Computed values

formula & space group & system & functional & high-frequency dielectric constant \\
\hline
CdCl2-type cobalt chloride & R$\bar{3}$m, #166 & r2SCAN+U+rVV10 relaxed structure & r²SCAN+U+rVV10 with independent particles and r²SCAN+U+rVV10's gap & 3.83 \\